Compound  Case  Theory  Remark  Result
freestanding (001)-oriented antipolar Pbca HfO2 thin film with a thickness of 6 cation layers  indexed on a 10.0 × 5.2 × 5.0 Å cell, with 2 × (O replaced by NH) on each face per 52 Å² cell  r2SCAN+rVV10  not checked against measurements; sensitive to the arrangement of H; the k-mesh can miss a band edge  electron affinity measured from the bulk EC to the mean of the two surface vacuum levels 1.90 eV
freestanding (100)-oriented antipolar Pbca ZrO2 thin film with a thickness of 6 cation layers  indexed on a 10.1 × 5.3 × 5.1 Å cell, with 1 × (O added as a peroxide) on each face per 27 Å² cell  HSE06 on r2SCAN+rVV10 geometries  not checked against measurements; the k-mesh can miss a band edge  electron affinity measured from the bulk EC to the mean of the two surface vacuum levels 3.09 eV
freestanding (010)-oriented monoclinic Hf0.5Zr0.5O2 (P21/c) thin film with a thickness of 3 cation layers  Hf and Zr in alternate planes, bare  r2SCAN+rVV10  not checked against measurements; it may have no barrier to the lower form; only metastable; the k-mesh can miss a band edge  electron affinity χ referenced to the bulk CBM on the side with the higher vacuum level 3.60 eV; electron affinity from the bulk CBM at the surface with the lower vacuum level 3.24 eV
anatase TiO2 (101) (bulk I41/amd, free-standing slab, 4 cation layers)  2×1 cell, with 1 H2O taken up on each face per 39 Å² cell  one-shot HSE06 on r2SCAN+rVV10 orbitals and geometries  not checked against measurements; sensitive to the arrangement of H; one-shot gaps come out too wide in this compound; the k-mesh can miss a band edge  electron affinity measured from the bulk EC to the mean of the two surface vacuum levels 3.83 eV